Simulation summary

orthorhombic As2BeSr2 (Cmc2_1, No. 36) by revTPSS => theoretical energy gap 0.00 eV